An O atom (bonded to 2 In, 1 Ga and 1 Zn; 2.74 Å from the defect) at an O vacancy holding one H (charge +1; as H on metal; the missing O was bonded to 1 In and 3 Zn; nearest metals Zn at 1.9 Å, In at 1.9 Å, Zn at 2.0 Å, Zn at 3.1 Å and Zn at 3.2 Å) in amorphous InGaZnO4 of low density (4.75 g/cm³) was studied in LAK on r2SCAN geometries (remark: such values missed their lab check; a learned potential made the glass), where its quadrupole coupling C_Q of ¹⁷O equals 3.21 MHz.
Within r²SCAN, an O atom (bonded to 4 In; 3.16 Å from the defect) at interstitial H (charge +1; as a hydroxyl; nearest metals Ga at 2.3 Å, Ga at 2.5 Å, Zn at 2.7 Å, Ga at 3.3 Å and In at 3.3 Å) in a-InGaZnO (In:Ga:Zn = 2:1:2) (remark: such values missed their lab check; a learned potential made the glass; includes a lasting rearrangement of the glass) is found to have a quadrupole coupling C_Q of ¹⁷O of -1.17 MHz and a field-gradient asymmetry η of 0.86.
An O atom (bonded to 2 In and 1 Ga; 2.40 Å from the defect) at interstitial H (charge +1; as a hydroxyl; nearest metals Zn at 2.5 Å, In at 2.7 Å, Ga at 2.8 Å, Ga at 3.0 Å and In at 3.1 Å) in amorphous In-Ga-Zn oxide (In:Ga:Zn = 3:1:2) was studied in LAK on r2SCAN geometries (remark: such values missed their lab check; a learned potential made the glass; the structure isn't a minimum in HSE06), where its quadrupole coupling C_Q of ¹⁷O equals 3.36 MHz.
An O atom (bonded to 2 Ga and 1 Zn at 1.85 to 1.96 Å) in a-InGaZnO (In:Ga:Zn = 1:2:1) (defect-free, melt-quenched sample 1) was studied in r²SCAN (remark: such values missed their lab check; a learned potential made the glass), where its quadrupole coupling C_Q of ¹⁷O equals 4.70 MHz and its field-gradient asymmetry η equals 0.45.
An O atom (bonded to 1 In and 2 Zn; 2.77 Å from the defect) at an O vacancy holding one H (charge -1; as H on metal; the missing O was bonded to 3 In; nearest metals In at 2.1 Å, In at 2.1 Å, In at 2.3 Å, In at 3.5 Å and Zn at 3.5 Å) in amorphous ternary oxide containing indium and zinc in a mole ratio of 1 to 5 was studied in r²SCAN (remark: such values missed their lab check; a learned potential made the glass; it may ionize in a larger cell; metals trap two of the electrons, and in HSE06 such forms are almost never as stable as charge +1), where its quadrupole coupling C_Q of ¹⁷O equals 4.39 MHz and its field-gradient asymmetry η equals 0.50.
An O atom (bonded to 4 Zn; 2.41 Å from the defect) at interstitial H (charge -1; as H on metal; nearest metals Zn at 1.7 Å, In at 1.9 Å, Zn at 2.6 Å, Zn at 2.8 Å and Zn at 3.2 Å) in amorphous In-Zn oxide (In:Zn = 1:3) was studied in r²SCAN (remark: such values missed their lab check; a learned potential made the glass; usually not the lowest form at this charge), where its quadrupole coupling C_Q of ¹⁷O equals -1.23 MHz and its field-gradient asymmetry η equals 0.66.
An O atom (bonded to 2 In and 2 Ga; 2.94 Å from the defect) at an O vacancy holding two H (charge 0; as two H on metals; the missing O was bonded to 3 In and 1 Zn; nearest metals Zn at 2.1 Å, In at 2.2 Å, In at 2.3 Å, In at 2.5 Å and Zn at 3.1 Å) in a-InGaZnO (In:Ga:Zn = 4:2:3) was studied in LAK on r2SCAN geometries (remark: such values missed their lab check; a learned potential made the glass), where its quadrupole coupling C_Q of ¹⁷O equals 3.52 MHz.
An O atom (bonded to 3 Ga; 1.96 Å from the defect) at interstitial H (charge +1; as a hydroxyl; nearest metals Ga at 2.4 Å, Ga at 2.7 Å, In at 2.8 Å, Ga at 3.1 Å and Ga at 3.4 Å) in a-InGaZnO (In:Ga:Zn = 3:2:1) was studied in HSE06 on r2SCAN geometries (remark: such values missed their lab check; a learned potential made the glass), where its quadrupole coupling C_Q of ¹⁷O equals 3.34 MHz.
An O atom (bonded to 2 In and 1 Ga; 2.78 Å from the defect) at interstitial H (charge -1; as a hydroxyl; nearest metals In at 2.8 Å, In at 2.8 Å, In at 2.9 Å, In at 3.0 Å and In at 3.1 Å) in amorphous In-Ga-Zn oxide (In:Ga:Zn = 2:1:1) was studied in HSE06 on r2SCAN geometries (remark: such values missed their lab check; a learned potential made the glass; it may ionize in a larger cell; metals trap two of the electrons, and in HSE06 such forms are almost never as stable as charge +1; includes a lasting rearrangement of the glass), where its quadrupole coupling C_Q of ¹⁷O equals 5.79 MHz.
Within r²SCAN, an O atom (bonded to 3 In and 1 Zn; 3.40 Å from the defect) at an O vacancy (charge +2; the missing O was bonded to 3 In; nearest metals In at 2.3 Å, In at 2.6 Å, In at 2.6 Å, Zn at 2.9 Å and In at 2.9 Å) in a-InGaZnO (In:Ga:Zn = 5:1:3) (remark: such values missed their lab check; a learned potential made the glass) is found to have a quadrupole coupling C_Q of ¹⁷O of -2.46 MHz and a field-gradient asymmetry η of 0.30.
Within r²SCAN, an O atom (bonded to 2 In and 1 Ga at 1.83 to 2.09 Å) in a-InGaZnO (In:Ga:Zn = 4:1:1) (defect-free, melt-quenched sample 3) (remark: such values missed their lab check; a learned potential made the glass) is found to have a quadrupole coupling C_Q of ¹⁷O of 5.19 MHz and a field-gradient asymmetry η of 0.46.
An O atom (bonded to 2 In and 2 Zn; 3.18 Å from the defect) at an O vacancy (charge 0; the missing O was bonded to 1 In and 3 Zn; nearest metals In at 1.7 Å, Zn at 1.7 Å, Zn at 1.7 Å, Zn at 2.6 Å and Zn at 3.3 Å) in amorphous ternary oxide containing indium and zinc in a mole ratio of 1 to 1 was studied in HSE06 on r2SCAN geometries (remark: such values missed their lab check; a learned potential made the glass), where its quadrupole coupling C_Q of ¹⁷O equals -2.80 MHz.
Within r2SCAN with semicore states, an O atom (bonded to 3 Ga at 1.88 to 1.95 Å) in a-InGaZnO (In:Ga:Zn = 2:2:1) (defect-free, melt-quenched sample 7) (remark: such values missed their lab check; a learned potential made the glass) is found to have a quadrupole coupling C_Q of ¹⁷O of 6.27 MHz.
Within HSE06 on r2SCAN geometries, an O atom (bonded to 1 In and 2 Ga; 3.00 Å from the defect) at an O vacancy (charge +2; the missing O was bonded to 1 In, 1 Ga and 1 Zn; nearest metals In at 2.8 Å, Zn at 2.9 Å, Ga at 3.1 Å, In at 3.3 Å and Ga at 3.5 Å) in a-InGaZnO (In:Ga:Zn = 2:3:1) (remark: such values missed their lab check; a learned potential made the glass; includes a lasting rearrangement of the glass) is found to have a quadrupole coupling C_Q of ¹⁷O of 6.53 MHz.
Within HSE06 on r2SCAN geometries, an O atom (bonded to 1 In, 1 Ga and 2 Zn; 2.42 Å from the defect) at an O vacancy (charge +2; the missing O was bonded to 2 In and 2 Zn; nearest metals Zn at 2.3 Å, In at 2.4 Å, Zn at 2.5 Å, In at 2.6 Å and Zn at 3.0 Å) in a-InGaZnO (In:Ga:Zn = 5:1:6) (remark: such values missed their lab check; a learned potential made the glass; the sign means little, as η is near 1) is found to have a quadrupole coupling C_Q of ¹⁷O of -2.64 MHz.
Within LAK on r2SCAN geometries, an O atom (bonded to 2 In and 2 Zn; 3.05 Å from the defect) at an O vacancy (charge 0; the missing O was bonded to 2 In, 1 Ga and 1 Zn; nearest metals Ga at 1.7 Å, In at 2.1 Å, In at 2.4 Å, Zn at 2.7 Å and Zn at 2.9 Å) in a-InGaZnO (In:Ga:Zn = 2:1:3) (remark: such values missed their lab check; a learned potential made the glass; it may ionize in a larger cell; the sign means little, as η is near 1) is found to have a quadrupole coupling C_Q of ¹⁷O of -3.05 MHz.
An O atom (bonded to 3 In; 3.58 Å from the defect) at an O vacancy holding one H (charge -1; as H on metal; the missing O was bonded to 3 In and 1 Ga; nearest metals Ga at 1.6 Å, In at 2.3 Å, In at 2.6 Å, In at 3.0 Å and In at 3.6 Å) in amorphous ternary oxide containing indium and gallium in a mole ratio of 3 to 1 was studied in r²SCAN (remark: such values missed their lab check; a learned potential made the glass; it may ionize in a larger cell; metals trap two of the electrons, and in HSE06 such forms are almost never as stable as charge +1; the sign means little, as η is near 1), where its quadrupole coupling C_Q of ¹⁷O equals 4.27 MHz and its field-gradient asymmetry η equals 0.92.
Within r²SCAN, an O atom (bonded to 2 In and 2 Zn; to 2 In and 1 Zn without the defect; 3.15 Å from the defect) at an O vacancy holding one H (charge -1; as H on metal; the missing O was bonded to 2 In and 2 Zn; nearest metals In at 1.7 Å, Zn at 1.9 Å, Zn at 2.0 Å, Zn at 2.6 Å and Zn at 3.3 Å) in a-InGaZnO (In:Ga:Zn = 1:1:2) (remark: such values missed their lab check; a learned potential made the glass; it may ionize in a larger cell; metals trap two of the electrons, and in HSE06 such forms are almost never as stable as charge +1; includes a lasting rearrangement of the glass) is found to have a quadrupole coupling C_Q of ¹⁷O of -3.17 MHz and a field-gradient asymmetry η of 0.68.
An O atom (bonded to 2 Ga and 1 Zn; 2.88 Å from the defect) at an O vacancy holding one H (charge -1; as H on metal; the missing O was bonded to 3 Ga; nearest metals Ga at 1.8 Å, Ga at 2.0 Å, Ga at 2.3 Å, In at 2.8 Å and Ga at 2.9 Å) in a-InGaZnO (In:Ga:Zn = 1:4:1) was studied in LAK on r2SCAN geometries (remark: such values missed their lab check; a learned potential made the glass; metals trap two of the electrons, and in HSE06 such forms are almost never as stable as charge +1; includes a lasting rearrangement of the glass), where its quadrupole coupling C_Q of ¹⁷O equals 5.14 MHz.
Within HSE06 on r2SCAN geometries, an O atom (neighbours Ga at 1.89 Å (which has 5 O), Ga at 1.89 Å (3 O), Ga at 1.92 Å (6 O); 2.79 Å from the defect) at interstitial H (charge -1; as H on metal; nearest metals Ga at 1.6 Å, Ga at 2.4 Å, Ga at 2.6 Å, Ga at 2.9 Å and Ga at 2.9 Å) in Ga2O3 with an amorphous structure (remark: such values missed their lab check; a learned potential made the glass; the structure isn't a minimum in HSE06; usually not the lowest form at this charge) is found to have a quadrupole coupling C_Q of ¹⁷O of 5.72 MHz and a field-gradient asymmetry η of 0.49.
An O atom (bonded to 3 In and 1 Ga; 3.52 Å from the defect) at an O vacancy (charge +2; the missing O was bonded to 3 In and 1 Zn; nearest metals Zn at 2.1 Å, In at 2.2 Å, In at 2.3 Å, In at 2.3 Å and Ga at 3.4 Å) in a-InGaZnO (In:Ga:Zn = 10:1:1) was studied in LAK on r2SCAN geometries (remark: such values missed their lab check; a learned potential made the glass), where its quadrupole coupling C_Q of ¹⁷O equals -2.62 MHz.
An O atom (bonded to 3 Ga; 3.48 Å from the defect) at an O vacancy holding two H (charge +2; as one H on metal and a hydroxyl; the missing O was bonded to 3 Ga; nearest metals Ga at 1.8 Å, Ga at 1.9 Å, Ga at 2.2 Å, Ga at 3.4 Å and Ga at 3.7 Å) in amorphous ternary oxide containing gallium and zinc in a mole ratio of 5 to 1 was studied in r²SCAN (remark: such values missed their lab check; a learned potential made the glass), where its quadrupole coupling C_Q of ¹⁷O equals 3.53 MHz and its field-gradient asymmetry η equals 0.71.
An O atom (bonded to 4 In; 3.89 Å from the defect) at an O vacancy (charge +2; the missing O was bonded to 4 In; nearest metals In at 2.0 Å, In at 2.4 Å, In at 2.5 Å, In at 2.7 Å and In at 3.2 Å) in In2O3 with an amorphous structure was studied in HSE06 on r2SCAN geometries (remark: such values missed their lab check; a learned potential made the glass; includes a lasting rearrangement of the glass), where its quadrupole coupling C_Q of ¹⁷O equals -2.67 MHz.
Within LAK on r2SCAN geometries, an O atom (bonded to 3 In and 1 Ga; 2.63 Å from the defect) at interstitial H (charge +1; as a hydroxyl; nearest metals Ga at 2.5 Å, Ga at 2.6 Å, Ga at 2.6 Å, In at 2.8 Å and In at 2.9 Å) in amorphous ternary oxide containing indium and gallium in a mole ratio of 2 to 1 (remark: such values missed their lab check; a learned potential made the glass) is found to have a quadrupole coupling C_Q of ¹⁷O of -1.60 MHz.
An O atom (bonded to 1 In and 3 Zn; 3.32 Å from the defect) at an O vacancy (charge +2; the missing O was bonded to 1 In, 1 Ga and 1 Zn; nearest metals In at 2.3 Å, Zn at 2.5 Å, Ga at 2.7 Å, In at 3.4 Å and In at 3.5 Å) in a-InGaZnO (In:Ga:Zn = 1:1:4) was studied in LAK on r2SCAN geometries (remark: such values missed their lab check; a learned potential made the glass; the sign means little, as η is near 1), where its quadrupole coupling C_Q of ¹⁷O equals -1.79 MHz.